{"compound": "orthorhombic cesium lead bromide", "system": "+2.4% biaxial strain in the (001) plane", "method": "DFT-PBEsol", "energy difference ΔE with respect to the unstrained lattice [meV per atom]": 3.237, "average in-plane stress (tensile positive) [GPa]": 0.573}
{"compound": "ordered Mg0.25Zn0.75O", "space_group": "Amm2", "system": "-3.6% uniaxial strain along [010]", "method": "r2SCAN+D3(BJ)", "energy difference ΔE with respect to the unstrained lattice [meV per atom]": 5.793, "tension-positive uniaxial stress [GPa]": -4.494}
{"compound": "hexagonal InNi2", "space_group": "P6_3/mmc", "method": "DFT-r2SCAN", "formation energy from the elements [eV per atom]": -0.02}
{"compound": "PbSn3Cd4", "space_group": "I-42m", "system": "on the lattice of In4Sn3Pb", "method": "RPBE", "D(E) averaged from about 0.2 eV below to about 0.2 eV above EF [states/eV per atom]": 0.640}
{"compound": "SnSi6C7", "space_group": "I-4m2", "method": "GFN1-xTB (tight binding)", "me* [m0]": 0.44}
{"compound": "AlV4C3 MAX phase", "method": "DFT-PBE", "D(E) averaged from about 0.4 eV below to about 0.4 eV above EF [states/eV per atom]": 0.421}
{"compound": "CSi11", "space_group": "P3m1", "method": "GFN1-xTB (tight binding)", "calculated direct band gap [eV]": 0.155}
{"compound": "SrPbZr2O6", "space_group": "I-42m", "system": "+3% biaxial strain in the (001) plane", "method": "mBJ", "remark": "doubtful", "reciprocal of the direction-averaged inverse hole effective mass [m0]": 1.808}
{"compound": "PbSi4C5", "space_group": "P3m1", "method": "DFT-PBE", "formation energy from the elements [eV per atom]": 0.25}
{"compound": "ZnMg6S7", "space_group": "R-3m", "method": "SevenNet-0 (machine-learned potential)", "atomic volume [Å^3/atom]": 17.6}
{"compound": "Zn2MgS3", "space_group": "P3m1", "method": "DFT-PBE", "calculated direct band gap [eV]": 2.354}
{"compound": "Pt6MgCaO8", "space_group": "Pm-3", "method": "MACE-MPA-0 (machine-learned potential)", "atomic volume [Å^3/atom]": 12.3}
{"compound": "CuCd2O3", "space_group": "Immm", "system": "+0.5% biaxial strain in the (100) plane", "method": "DFT-PBEsol", "D(E) averaged from about 0.2 eV below to about 0.2 eV above EF [states/eV per atom]": 0.141, "energy difference ΔE with respect to the unstrained lattice [meV per atom]": 0.597, "average in-plane stress (tensile positive) [GPa]": 1.785}
{"compound": "SnSi2", "space_group": "Imm2", "method": "DFT-PBE", "remark": "doubtful: the gap is so narrow that the bands may be inverted", "reciprocal of the direction-averaged inverse hole effective mass [m0]": 0.124}
{"compound": "AlAgSSe", "space_group": "Cc", "method": "PBEsol+D3(BJ)", "me* [m0]": 0.17}
{"compound": "CrSr2N3", "space_group": "P-1", "system": "at 3 GPa", "method": "DFT-r2SCAN", "remark": "doubtful", "reciprocal of the direction-averaged inverse hole effective mass [m0]": 2.960}